{"formula": "BiIn3PAs3", "sg": "Amm2", "xc": "SevenNet-l3i5 (machine-learned potential)", "volume [Å³ per atom]": 30}
{"formula": "CuF2", "sg": "Pbca", "case": "+1% uniaxial strain along [100], other dimensions held", "xc": "LDA+U", "computed smallest direct gap [eV]": 2.703}